Relaxed structures from a DFT study of Nb on Al's site in Al8SbAs7 (F-43m)

They can include metastable forms and reference structures, such as a clean host or a free molecule. Learned potentials proposed many of the starting structures, and made any amorphous part.

A periodic cell (Al31As28NbSb4, charge +2), relaxed in DD-RSH-CAM:
64
Lattice="0 11.485 0 -11.485 0 0 0 0 11.485" pbc="T T T"
Sb -11.473 0.011 -0.001
As -2.86 2.871 0.003
As -8.613 8.624 0.003
As -2.862 8.621 0.002
Al -4.304 1.428 1.432
Al -1.419 4.306 1.424
Al -10.056 7.179 1.432
Al -7.178 10.065 1.424
Al -9.984 1.5 1.491
Al -7.234 4.25 1.479
Al -4.247 7.237 1.479
Al -1.479 10.005 1.487
As -2.869 5.739 2.844
As -5.745 8.615 2.844
As -2.857 -0.001 2.871
As -5.741 2.87 2.86
As -0.001 2.872 2.864
As -8.613 5.743 2.86
As 0 8.627 2.871
As -8.612 11.483 2.864
Al -7.237 1.491 4.238
Al -9.993 4.247 4.237
Al -1.471 7.198 4.208
Al -4.286 10.013 4.207
Al -1.42 1.428 4.299
Al -4.256 4.269 4.258
Al -7.215 7.228 4.258
Al -10.056 10.064 4.299
Sb -5.73 0.01 5.738
As -8.616 2.868 5.736
As -2.869 2.854 5.726
As -5.76 5.724 5.688
Sb -11.474 5.754 5.738
As -8.629 8.615 5.726
As -0.004 11.48 5.733
As -2.909 8.575 5.801
Al -10.056 1.428 7.169
Al -4.245 1.496 7.233
Al -1.452 4.205 7.182
Al -7.212 4.272 7.207
Nb -4.356 7.128 7.205
Al -9.988 7.239 7.233
Al -7.279 10.031 7.182
Al -1.395 10.089 7.225
As -8.613 0.014 8.618
As -2.862 0.015 8.611
As -11.47 2.871 8.618
As -5.745 2.863 8.605
As -8.621 5.739 8.605
As -2.822 5.749 8.619
As -11.468 8.622 8.611
As -5.735 8.661 8.619
Al -1.479 1.498 9.997
Al -4.276 4.213 10.013
Al -7.271 7.208 10.013
Al -9.986 10.005 9.997
Al -7.176 1.437 10.056
Al -10.047 4.308 10.056
Al -1.38 7.232 10.094
Al -4.252 10.104 10.094
As -5.745 0.008 11.482
As -8.61 2.874 11.474
As -11.475 5.739 11.482
Sb -5.734 5.75 11.476

A periodic cell (Al31As28NbSb4, charge +1, net moment 1 μB), relaxed in DD-RSH-CAM:
64
Lattice="0 11.485 0 -11.485 0 0 0 0 11.485" pbc="T T T"
As -2.856 2.868 0.005
Al -4.298 1.431 1.426
Al -1.42 4.316 1.421
Al -10.047 7.183 1.424
Al -7.168 10.061 1.419
Al -9.981 1.503 1.48
Al -7.225 4.26 1.471
Al -4.241 7.242 1.475
Al -1.479 10.003 1.476
As -5.733 2.875 2.847
As -2.864 5.748 2.849
As -5.735 8.62 2.849
As -8.606 0 2.854
As -2.853 0.009 2.855
As -11.48 2.879 2.856
As -8.603 5.751 2.855
As -11.477 8.627 2.86
Al -7.233 1.5 4.228
Al -9.986 4.256 4.232
Al -1.482 7.231 4.221
Al -4.256 10.015 4.212
Al -1.417 1.433 4.292
Al -4.277 4.288 4.267
Al -7.185 7.207 4.276
Al -10.049 10.063 4.292
As -11.475 0.005 5.723
Sb -5.729 0.019 5.72
As -8.621 2.864 5.728
As -2.86 2.865 5.716
As -5.771 5.692 5.706
Sb -11.472 5.759 5.723
As -8.615 8.62 5.718
As -2.868 8.646 5.761
Al -10.052 1.43 7.157
Al -4.24 1.5 7.223
Al -1.447 4.218 7.191
Al -7.206 4.275 7.178
Nb -4.327 7.148 7.197
Al -9.984 7.243 7.223
Al -7.267 10.041 7.188
Al -1.397 10.085 7.187
As -8.615 0.025 8.607
As -2.853 0.017 8.603
As -11.456 2.87 8.606
As -5.742 2.868 8.6
As -8.61 5.744 8.596
As -2.811 5.7 8.629
As -11.47 8.624 8.602
As -5.749 8.7 8.609
Al -7.169 1.44 10.047
Al -1.477 1.504 9.986
Al -4.256 4.218 10.007
Al -10.041 4.316 10.045
Al -7.246 7.231 9.986
Al -9.981 10.002 9.984
Al -1.394 7.21 10.066
Al -4.269 10.098 10.072
Sb -11.47 0.011 11.473
As -5.737 0.014 11.479
As -8.604 2.881 11.467
As -11.471 5.745 11.476
Sb -5.728 5.756 11.462
As -8.604 8.623 11.478
As -2.86 8.622 11.469

A periodic cell (Al31As28NbSb4, net moment 2 μB), relaxed in DD-RSH-CAM:
64
Lattice="0 11.485 0 -11.485 0 0 0 0 11.485" pbc="T T T"
As -5.743 0.014 0.005
As -2.862 2.859 0.014
As -11.47 5.741 0.005
As -8.625 8.621 0.014
Al -4.306 1.43 1.431
Al -1.429 4.312 1.429
Al -10.054 7.178 1.431
Al -7.172 10.055 1.429
Al -9.988 1.495 1.489
Al -7.232 4.252 1.483
Al -4.247 7.237 1.487
Al -1.489 9.995 1.486
As -2.862 0.016 2.857
As -5.737 2.865 2.855
As -0.001 2.874 2.865
As -8.619 5.747 2.855
As -2.865 5.741 2.863
As -11.468 8.622 2.857
As -5.743 8.618 2.862
As -8.61 11.482 2.866
Al -7.233 1.492 4.245
Al -9.991 4.251 4.245
Al -1.474 7.242 4.225
Al -4.242 10.01 4.225
Al -1.428 1.433 4.305
Al -4.306 4.295 4.287
Al -7.189 7.178 4.287
Al -10.051 10.056 4.305
As -11.473 0.01 5.731
Sb -5.738 0 5.735
As -8.622 2.862 5.738
As -2.869 2.869 5.729
As -5.787 5.697 5.688
Sb 0.001 5.746 5.735
As -8.614 8.615 5.729
As -2.824 8.659 5.697
Al -10.053 1.431 7.166
Al -4.247 1.492 7.23
Al -1.471 4.226 7.226
Al -7.193 4.291 7.164
Al -9.992 7.237 7.23
Nb -4.314 7.17 7.192
Al -7.258 10.013 7.226
Al -1.413 10.071 7.162
As -8.622 0.021 8.612
As -11.463 2.862 8.612
As -5.744 2.873 8.606
As -8.611 5.74 8.606
As -0.001 8.62 8.607
As -2.864 11.483 8.607
As -2.812 5.692 8.664
As -5.792 8.672 8.664
Al -7.171 1.437 10.048
Al -1.49 1.493 9.987
Al -4.244 4.223 10.011
Al -10.047 4.312 10.049
Al -7.261 7.24 10.011
Al -9.991 9.994 9.987
Al -1.408 7.178 10.068
Al -4.306 10.076 10.068
Sb -11.48 0.004 11.48
As -8.61 2.874 11.473
Sb -5.737 5.746 11.475
As -2.867 8.617 11.474

A periodic cell (Al31As28NbSb4, charge -1, net moment 3 μB), relaxed in DD-RSH-CAM:
64
Lattice="0 11.485 0 -11.485 0 0 0 0 11.485" pbc="T T T"
As -5.742 0.006 0.011
As -2.869 2.861 0.018
As -11.477 5.742 0.011
As -8.623 8.615 0.018
Al -4.308 1.435 1.428
Al -1.439 4.31 1.437
Al -10.048 7.176 1.428
Al -7.174 10.045 1.437
Al -9.991 1.493 1.491
Al -7.227 4.257 1.485
Al -4.249 7.235 1.486
Al -1.495 9.989 1.485
As -2.862 0.028 2.845
As -11.456 8.621 2.845
As -5.738 2.863 2.858
As -0.006 2.87 2.869
As -8.621 5.746 2.859
As -2.874 5.74 2.875
As -5.744 8.61 2.875
As -8.614 11.478 2.869
Al -1.46 7.247 4.215
Al -4.237 10.023 4.215
Al -1.433 1.432 4.313
Al -7.238 1.49 4.25
Al -9.994 4.246 4.25
Al -4.336 4.307 4.312
Al -7.177 7.148 4.312
Al -10.052 10.051 4.313
As -2.737 8.746 5.625
As -11.463 0.021 5.738
As -8.627 2.857 5.741
As -2.869 2.877 5.734
As -5.797 5.686 5.736
Sb -0.007 5.741 5.74
As -8.607 8.615 5.734
Sb -5.743 11.477 5.74
Nb -4.244 7.24 7.1
Al -10.049 1.435 7.166
Al -4.25 1.493 7.231
Al -7.189 4.295 7.17
Al -9.991 7.234 7.231
Al -1.402 10.082 7.168
Al -1.488 4.241 7.258
Al -7.243 9.996 7.258
As -8.624 0.019 8.615
As -11.465 2.86 8.615
As -5.749 2.869 8.611
As -8.615 5.735 8.611
As -2.854 5.701 8.649
As -5.783 8.63 8.649
As -0.004 8.613 8.611
As -2.871 11.479 8.611
Al -1.5 1.495 9.991
Al -4.237 4.231 9.993
Al -1.432 7.149 10.046
Al -7.253 7.247 9.993
Al -9.989 9.984 9.991
Al -4.335 10.052 10.046
Al -7.17 1.43 10.052
Al -10.054 4.314 10.052
Sb -11.483 0.001 11.479
As -8.61 2.874 11.477
Sb -5.738 5.746 11.464
As -2.87 8.614 11.466

A periodic cell (Al31As28NbSb4, charge -2, net moment 4 μB), relaxed in DD-RSH-CAM:
64
Lattice="0 11.485 0 -11.485 0 0 0 0 11.485" pbc="T T T"
As -5.738 0.018 0.004
As -2.863 2.85 0.019
As -11.466 5.746 0.004
As -8.634 8.621 0.019
Al -4.303 1.442 1.436
Al -1.433 4.301 1.428
Al -10.042 7.181 1.436
Al -7.183 10.051 1.428
Al -9.991 1.493 1.491
Al -7.239 4.245 1.5
Al -4.242 7.242 1.487
Al -1.507 9.977 1.507
As -2.864 0.04 2.847
As -11.444 8.62 2.847
As -5.737 2.863 2.868
As -0.002 2.871 2.869
As -8.62 5.747 2.868
As -2.867 5.731 2.853
As -5.752 8.617 2.853
As -8.613 11.482 2.869
Al -1.478 7.254 4.19
Al -4.23 10.006 4.19
Al -1.437 1.437 4.314
Al -7.239 1.492 4.255
Al -9.992 4.244 4.255
Al -4.329 4.32 4.304
Al -7.164 7.155 4.304
Al -10.047 10.047 4.314
As -2.763 8.721 5.598
As -11.475 0.009 5.745
As -8.616 2.868 5.747
As -2.871 2.882 5.729
As -5.755 5.729 5.721
Sb -0.02 5.748 5.736
As -8.601 8.613 5.729
Sb -5.736 11.464 5.736
Al -10.047 1.437 7.165
Al -4.246 1.497 7.232
Al -7.162 4.322 7.155
Al -9.986 7.238 7.232
Nb -4.219 7.264 7.173
Al -1.442 10.042 7.161
Al -1.499 4.24 7.265
Al -7.244 9.984 7.266
As -8.625 0.022 8.611
As -11.462 2.859 8.611
As -5.749 2.876 8.602
As -8.607 5.735 8.602
As -0.01 8.61 8.604
As -2.874 11.474 8.604
As -2.85 5.682 8.688
As -5.802 8.634 8.688
Al -7.175 1.439 10.042
Al -1.505 1.492 9.979
Al -4.238 4.216 10.007
Al -10.045 4.309 10.042
Al -7.268 7.245 10.007
Al -1.44 7.158 10.044
Al -9.992 9.979 9.979
Al -4.326 10.043 10.044
As -8.612 2.872 11.472
Sb -5.745 5.739 11.475
As -2.867 8.617 11.467
Sb -0.007 11.476 11.481
